crystal, symmetry, system, method, work function [eV]
LaPdBi, P4/nmm, (001) surface, r²SCAN+rVV10, 2.92